Simulation summary

rhombohedral AlInO3 (R32) | DFT (PBEsol) (remark: doubtful) | harmonic mean of the directional hole effective masses 1.691 m_e